DFT results

When TaRuCo2 (P4/mmm) is calculated with SCAN, the density of states within about 0.2 eV of the Fermi level is 0.869 states/eV per atom and the mean Fermi velocity is 3.408 10⁵ m/s.
When cubic perovskite SrNbO3 is calculated with optB88-vdW (remark: doubtful), the density of states within about 0.2 eV of the Fermi level is 0.251 states/eV per atom.
When SiSn (Fm-3m) is calculated with r2SCAN, the density of states within about 0.2 eV of the Fermi level is 0.520 states/eV per atom and the mean Fermi velocity is 12.99 10⁵ m/s.
When orthorhombic Cd3CTe (Pmmm) (under 2 GPa) is calculated with PBE, the density of states within about 0.2 eV of the Fermi level is 0.239 states/eV per atom.
We ran PBE on tetragonal Cu2TlSe2 (I4/mmm) (+3% uniaxial strain parallel to [100]) and found that its density of states within about 0.2 eV of the Fermi level is 0.537 states/eV per atom, its energy relative to the unstrained cell is 3.024 meV/atom and its uniaxial stress, positive in tension is 1.638 GPa.
When Ba2AgAuAs2 (P-6m2) is calculated with PBE (remark: doubtful), the density of states within about 0.2 eV of the Fermi level is 0.043 states/eV per atom.
We ran PBEsol on CsCl-type LiAu (Pm-3m) (+2% biaxial strain in the (111) plane) and found that its density of states within about 0.2 eV of the Fermi level is 0.238 states/eV per atom, its mean Fermi velocity is 11.14 10⁵ m/s, its energy relative to the unstrained cell is 5.351 meV/atom and its mean in-plane stress, positive in tension is 2.837 GPa.
When cubic KSnH3 (Pm-3m) is calculated with LDA (remark: doubtful), the density of states within about 0.2 eV of the Fermi level is 0.218 states/eV per atom.
When Zn3Ge2 (P4/mbm) (at 4 GPa) is calculated with rSCAN, the density of states within about 0.2 eV of the Fermi level is 0.349 states/eV per atom.
When monoclinic SnCd3Se2Te2 (C2/m) (fixed SnGe3Se2Te2 cell) is calculated with r2SCAN, the density of states within about 0.2 eV of the Fermi level is 0.104 states/eV per atom.
We ran PBEsol on AuAlSe2 (P3m1) and found that its density of states within about 0.2 eV of the Fermi level is 0.261 states/eV per atom and its mean Fermi velocity is 2.513 10⁵ m/s.
When Ca3In (Fm-3m) (+2% biaxial strain in the (001) plane) is calculated with WC, the density of states within about 0.2 eV of the Fermi level is 0.670 states/eV per atom, the mean Fermi velocity is 4.168 10⁵ m/s, the energy relative to the unstrained cell is 2.465 meV/atom and the mean in-plane stress, positive in tension is 0.653 GPa.
We ran PBE on ZrTiN2 (P4/mmm) (-0.5% uniaxial strain along [001]) and found that its density of states within about 0.2 eV of the Fermi level is 0.403 states/eV per atom and its mean Fermi velocity is 7.514 10⁵ m/s.
We ran r2SCAN on monoclinic ordered Sn0.5Ge0.5 (Cm) (+1% biaxial strain parallel to (001), zero out-of-plane strain) and found that its density of states within about 0.2 eV of the Fermi level is 0.406 states/eV per atom.
We ran PBE on ZrTiSi2 (Pmn21) (+1.2% biaxial strain in the (001) plane) and found that its density of states within about 0.2 eV of the Fermi level is 0.301 states/eV per atom, its energy relative to the unstrained cell is 3.836 meV/atom and its mean in-plane stress, positive in tension is 3.514 GPa.
We ran PBE on fcc Sc and found that its density of states within about 0.2 eV of the Fermi level is 1.980 states/eV per atom, its shear modulus (Hill average) is 22.46 GPa, its Young's modulus (Hill average) is 58.81 GPa, its elastic constant C11 is 69.57 GPa, its elastic constant C12 is 42.39 GPa and its elastic constant C44 is 31.44 GPa. Experiment gives Sc (P63/mmc) a shear modulus of 28.8 GPa (296 K, low reliability) and a Young's modulus of 74 GPa.
When cubic In2NiSn (Fm-3m) is calculated with PBEsol, the density of states within about 0.2 eV of the Fermi level is 0.580 states/eV per atom and the mean Fermi velocity is 5.725 10⁵ m/s.
When monoclinic Fe2CoNi (P2/m) is calculated with PBE, the density of states within about 0.2 eV of the Fermi level is 0.947 states/eV per atom, the spin polarisation near the Fermi level is -67.19 % and the largest spin moment on one atom is 2.621 μB.
We ran PBE on tetragonal ReMoO6 (P4mm) and found that its density of states within about 0.2 eV of the Fermi level is 0.168 states/eV per atom.
We ran WC on TiTaVSi6 (P2) and found that its density of states within about 0.2 eV of the Fermi level is 0.299 states/eV per atom.
When cubic NiSiC (F-43m) is calculated with LDA, the density of states within about 0.2 eV of the Fermi level is 0.271 states/eV per atom and the mean Fermi velocity is 4.720 10⁵ m/s.
We ran PBE on MoAg6 (Fm-3m) (-1.5% uniaxial strain along [111], other dimensions held) and found that its density of states within about 0.2 eV of the Fermi level is 0.470 states/eV per atom, its spin polarisation near the Fermi level is -5.15 % and its largest spin moment on one atom is 3.038 μB.
When rhombohedral ordered NiGe0.25Si0.75 (R3) is calculated with PBEsol, the density of states within about 0.2 eV of the Fermi level is 0.360 states/eV per atom.
We ran PBE+D3 on Ga2PBi (R3m) (-2% uniaxial strain along [0001]) and found that its density of states within about 0.2 eV of the Fermi level is 0.144 states/eV per atom.